First-principles data

formula & space group & system & functional & result \\
\hline
BiZrY & I4/mmm, #139 & (100) surface, d_slab = 4.3 Å & r2SCAN+SOC & N(E) within ~0.2 eV of E_F 1.574 states/eV per atom \\
Cu3Ba4 & C2/m, #12 & - & HSE06 hybrid DFT & bulk modulus B_0 15 GPa \\
Fe2Ge & - & (10-10) film, about 11 Å thick, with Pt for the outermost Fe & DFT (PBEsol) & calculated band-gap energy 0.00 eV \\
InNiRhMg & F-43m, #216 & - & r2SCAN meta-GGA & lattice constant a 6.219 angstrom \\